DFT results

* reaction Mo(Cp)* → Mo* + (Cp)* on Mo(111): optB88-vdW//rev-vdW-DF2 (remark: this method puts whole depositions too far uphill) energy of reaction with all species adsorbed separately 0.47 eV
* aqueous cleavage of the Ge-O bond of Ge(OH)3-OSiH3 (a cluster model of SiGe's oxide) by acetic acid, 3 further explicit waters, etchant at 1 mol/L, associative path: PBE0-D3(BJ)/SMD//B3LYP-D4 (remark: this method missed its lab check) Δ‡G at 25 °C (greatest increase from the reactants or any preceding local minimum) 55.3 kJ/mol, lg(k/s⁻¹) per bond from Eyring theory at 25 °C and c(etchant) = 1 mol/L 3.1
* a-SiO₂ (4.1 OH/nm²), reaction [C4H10O3P]* + Mo(CO)6 → [C4H10O3P]Mo(CO)5* + CO at a full inhibitor layer of butylphosphonic acid (bound by BuPO3H2 + OH* → PC4H10O3* + H2O; 3.4 per nm²), 1.45 nm² cell: r²SCAN+rVV10 (remark: an unconfirmed saddle; one patch of a glass that a learned potential made; the slab has a lower form) QTAIM charge of the reacting O atom at the transition state -1.53 e, QTAIM charge of the reacting Mo atom at the transition state 1.44 e, QTAIM charge of the reacting C atom at the transition state 1.18 e
* bare W(110), tetrakis(dimethylamido)hafnium adsorbed, 1.13 nm² cell: transition-state theory on rev-vdW-DF2//r²SCAN+rVV10 (remark: this method missed its lab check on desorption) molecular desorption activation energy from the local Arrhenius slope at 250 °C 3.39 eV, log10[k_des,mol (s⁻¹)] at 150 °C -16.6, log10[k_des,mol (s⁻¹)] at 250 °C -8.8, log10[k_des,mol (s⁻¹)] at 350 °C -3.6, log10[k_des,mol (s⁻¹)] at 450 °C 0.1
* gaseous GeMe3(OAc), name: (acetato)trimethylgermane: ωB97M-V//ωB97X-D3(BJ) (remark: not checked against measurements; the ion is at best metastable) EA (adiabatic, anion made up of loosely associated fragments) -0.74 eV, vertical electron detachment energy of the weakly bound anionic fragment complex 2.97 eV
* Ti(NH₂)Cl₂ adsorbate on the N/Ti-terminated TiN(100) facet: rev-vdW-DF2 shortest Ti–N bond length between adsorbate and surface 1.94 angstrom, shortest bond from adsorbate Ti to surface Ti 2.85 angstrom, shortest Cl–Ti bond length between adsorbate and surface 2.67 angstrom, shortest N–Ti bond length between adsorbate and surface 2.17 angstrom, Ti–Cl bond distance in the adsorbate 2.32 angstrom, Ti–N bond distance in the adsorbate 2.01 angstrom
* C at the Σ7 (321)[-111] symmetric tilt grain boundary in fcc Cu, one solute atom per 0.96 nm²: r²SCAN (remark: not checked against measurements) free-surface segregation energy of an interstitial solute in bulk copper (Cu), solute at its post-cleavage position without relocation (negative if favourable) -0.57 eV
* gas-phase reaction Zr(NHtBu)(OMe)3 → Zr(OMe)3 + NHtBu: a collision-limit estimate on ωB97M(2)//PBE0-D3(BJ) (remark: not checked against measurements) common logarithm of an upper bound on the high-pressure-limit rate constant in s⁻¹ at 200 °C -22.4, common logarithm of an upper bound on the high-pressure-limit rate constant in s⁻¹ at 300 °C -14.9, common logarithm of an upper bound on the high-pressure-limit rate constant in s⁻¹ at 400 °C -9.6
* BN [F-43m], C on B's site next to interstitial H, in its lowest form at each charge: DD-r²SCAN (remark: not checked against measurements) charge-state transition level (0/+1) referenced to the VBM 3.12 eV, ∂(ε(+1/0) − E_VBM)/∂P 4 meV/GPa, d(E_C − E_T)/dp, +1/0 level 0 meV/GPa
* Au [Fm3̄m], hexagonal stacking inclusion, four layers thick, on (111), both faces together: PBEsol on r²SCAN geometries (remark: not checked against measurements) fault energy per unit area 70.2 mJ/m²
* Al₀.₇₅Sc₀.₂₅N constrained to the flat-layered hexagonal structure and containing 12.5% Zn on a cation basis plus compensating V_N on 4.17% of the N sublattice, stress-free, one quasi-random Al30Sc12Zn6N46 cell: r²SCAN+rVV10 ECN(Al) 4.4, average bond length of Al 1.955 angstrom, ECN(Zn) 3.7, average bond length of Zn 2.037 angstrom, ECN(Sc) 4.8, average bond length of Sc 2.112 angstrom
* H-terminated Si(110), reaction H* + H* → H2(g) (recombinative desorption) at two bonded surface atoms (Si-H and Si-H), 1.25 nm² cell: transition-state theory on rev-vdW-DF2//r²SCAN+rVV10 (remark: r2SCAN+rVV10 missed its lab check on barriers) log₁₀ of the first-order rate constant for barrier crossing at 400 °C, in s⁻¹ -6.2, log₁₀ of the first-order rate constant for barrier crossing at 600 °C, in s⁻¹ -1.6, log₁₀ of the first-order rate constant for barrier crossing at 800 °C, in s⁻¹ 1.2, log₁₀ of the first-order rate constant for barrier crossing at 1000 °C, in s⁻¹ 3.2
* Zn-Zr co-doped wurtzite AlN with 16.7% Zn and 16.7% Zr on the cation sites, (0001) film at +1% biaxial strain, one quasi-random Al32Zn8Zr8N48 cell: r²SCAN+rVV10 mean basal-plane Born effective charge of Al (⊥ c) 2.65 e, average Born effective charge of Al along the c axis 2.79 e, mean basal-plane Born effective charge of Zn (⊥ c) 1.86 e, average Born effective charge of Zn along the c axis 1.98 e, mean basal-plane Born effective charge of Zr (⊥ c) 3.91 e, average Born effective charge of Zr along the c axis 4.37 e
* Al₀.₇₅Sc₀.₂₅N (wurtzite), Ga content 16.7% of cation sites, (0001) film at +3% biaxial strain, one quasi-random Al28Sc12Ga8N48 cell, single domain: r²SCAN+rVV10 clamped-ion piezoelectric stress constant e33 -0.40 C/m2, e33^int 3.29 C/m2, clamped-ion C33 351 GPa
* C at the coherent interface of Cu(111) with two sheets of h-BN, one solute atom per 0.66 nm², matched at 1:1 surface cells, rotated by 0°, BN strained by 0.7% and 0.7%: RPBE+D4 (remark: the same calculation in r2SCAN missed its lab check; an idealized interface, with no sites tried inside the BN) change in ideal work of separation per segregant atom, Rice-Wang thermodynamic model, segregant on the Cu fracture surface (negative if embrittling) 0.04 eV
* AlN(0001) surface terminated by NH₂ on three quarters of the top Al and by NH₃ on the remaining quarter, reaction N-H* + MoO2(acac)2 → N-MoO(OH)(acac)2* (MoO2(acac)2 = bis(acetylacetonato)dioxomolybdenum), 1.00 nm² cell: r²SCAN+rVV10 (remark: not checked against measurements; other bonds change too; the polar slab has an unscreened field) reaction energy from the separated reactants to the adsorbed products, with the surface annealed -0.67 eV